Compound  System  Functional  Remark  +2/+1 trap level above the germanium valence band edge [eV]  +2/0 trap level above the germanium valence band edge [eV]
oxygen vacancy near the GeO2/Ge(001) interface  interface 1, depth 0.4 Å into a-GeO2, 2 germanium neighbors  HISS  one site in one model; one charge is only metastable; not converged with the cell's size; the same calculation in HSE06 missed its lab check  -0.08  -0.14